When a Sr substitutional on La (Sr_La) in hexagonal Bi5 Hf1 La3 [P63/mcm, hexagonal] (substituted fraction x = 1/12) is calculated with PBEsol, the density of states within about 0.4 eV of the Fermi energy is 0.357 states/eV per atom.

When SiGeSb2Se6 [R3] is calculated with rev-vdW-DF2 (remark: doubtful: the gap is so narrow that the bands may be inverted), the directional harmonic mean hole mass ⟨1/m_h*⟩⁻¹ is 0.337 mₑ.

When monoclinic As1 Ir2 S2 Sb1 [P21, monoclinic] is calculated with rSCAN (remark: doubtful: it includes the strain energy of another functional's geometry), the mixing energy relative to IrSbS and IrAsS in the P213 structure is 33.09 meV atom⁻¹.

When a sheet of Sn3ZnO4 [Amm2] (3 layers) is calculated with r2SCAN+D3(BJ), the theoretical smallest direct gap is 1.704 eV.

We ran HISS on tetragonal Ba1 Bi1 H1 Mg1(100) surface [P4/nmm, tetragonal] (film thickness 7.1 Å) and found that its theoretical E_g is 1.2 eV.

When orthorhombic Mo1 Nb12 Ta3 [Amm2, orthorhombic] is calculated with PET-OMAD-S (machine-learned potential), the K_0 is 158 GPa.

When TaNb6Co6 [R-3m] is calculated with MS-PBEl (remark: doubtful: it includes the strain energy of another functional's geometry), the E_f is -0.2 eV atom⁻¹.

We ran PBEsol on rhombohedral B2 Fe1 In1 O6 [R-3, rhombohedral] (remark: not the ground state) and found that its maximum local spin moment is 3.975 Bohr magnetons.

When a neutral Y vacancy in YAg [Pm-3m] (32-atom cell) is calculated with vdW-DF-cx, the density of states within about 0.4 eV of the Fermi energy is 0.804 states/eV per atom.

When monoclinic Al2 Ga5 N5 P2 [Cm, monoclinic] is calculated with PBEsol, the E_f is -0.6 eV atom⁻¹.

We ran HSEsol on the (11-20) surface of LaFe [R-3m] (5.9 Å film) (remark: doubtful) and found that its work function Φ is 2.8 eV.

When a Rh substitutional on Co (Rh_Co) (site 1 of 3) in monoclinic Co3 U1 [C2/m, monoclinic] (substituted fraction x = 1/27) is calculated with SCAN+rVV10, the density of states within about 0.4 eV of the Fermi energy is 1.484 states/eV per atom.

When orthorhombic Ce2 Cu2 O2 S1 Te1 [Imma, orthorhombic] is calculated with PBEsol, the net magnetic moment μ is 0.2 μ_B/atom.

When monoclinic Ni1 Pd2 Te4(110) surface [C2/m, monoclinic] (film thickness 7.6 Å) is calculated with r²SCAN, the work function Φ is 4.8 eV.

We ran r²SCAN on orthorhombic P2 Sc3(010) surface [Pnma, orthorhombic] (film thickness 7.5 Å) and found that its surface formation energy is 1.7 J/m^2.

We ran PBEsol on the (110) surface of MgCe [Pm-3m] (8.0 Å film) and found that its mean distance to the closest neighbouring atom is 3.233 Å, its film thickness (nucleus to nucleus) is 5.384 Å and its minimum distance between any two atoms is 3.200 Å.

We ran BEEF-vdW on orthorhombic Sr5 Tl3 [Fmmm, orthorhombic] and found that its density of states within about 0.4 eV of the Fermi energy is 1.125 states/eV per atom.

When tetragonal Bi1 Te3 Y4 [I4/mmm, tetragonal] is calculated with PBEsol, the density of states within about 0.4 eV of the Fermi energy is 0.510 states/eV per atom.

When the (110) surface of Fe3CoPt4 [P4/mmm] (5.7 Å film) is calculated with HSE06 (remark: doubtful: the cells may be in different spin or electronic states, so their differences needn't come from the stated change), the density of states within about 0.2 eV of the Fermi energy is 0.332 states/eV per atom, the spin polarization P close to the Fermi level is -28.30 % and the maximum local spin moment is 3.699 Bohr magnetons.

When a neutral Cl monovacancy (V_Cl) (1-fold site) in orthorhombic FeCl4 (iron tetrachloride) [Cmmm, orthorhombic] (40 atoms/cell) is calculated with HSE06, the theoretical maximum gap around the Fermi energy is 0.779 eV, the theoretical occupied-unoccupied gap is 0.779 eV, the total spin magnetic moment of the cell is 3 Bohr magnetons and the maximum local spin moment is 4.011 Bohr magnetons.

When tetragonal Mo1 O6 V2(001) surface [P42/mnm, tetragonal] (film thickness 16.5 Å) is calculated with PBEsol+U, the theoretical E_g is 0.0 eV.

We ran r²SCAN on the (100) surface of IrB2 [Pmmn] (7.8 Å film) and found that its work function Φ is 5.2 eV.

We ran HSE06 on a Mg substitutional on Fe (Mg_Fe) in monoclinic Fe1 O3 Rb3 [C2/m, monoclinic] (substituted fraction x = 1/6) and found that its theoretical maximum gap around the Fermi energy is 1.695 eV, its theoretical occupied-unoccupied gap is 1.695 eV, its total spin magnetic moment of the cell is 4 Bohr magnetons and its maximum local spin moment is 3.852 Bohr magnetons.

We ran PBEsol on a Ni substitutional on Ga (Ni_Ga) in chromium gallium carbide MAX phase [P63/mmc, hexagonal] (substituted fraction x = 1/8) and found that its lattice parameter a is 2.812 Å, its c is 12.45 Å, its average distance from the dopant site to its 12 nearest neighbors is 2.711 Å and its volume change per atom is -0.829 %.